Calculated properties

Q: What does RPBE on rescaled r²SCAN geometries give for (111) cleavage with Zr replacing Al atoms at the fracture plane in cubic Al (aluminum) (Fm-3m) (3.63 Zr atoms/nm² (1 per 4 primitive surface cells), charge-neutral supercell, cleaved between atomic layers 2.30 Å apart) (remark: the same calculation in r2SCAN missed its lab check)?
A: The segregation energy per Zr atom from the bulk to the relaxed fracture surface (negative for an embrittler) is 0.26 eV and the relative change in relaxed W_sep vs. the pure crystal is 9.7 %.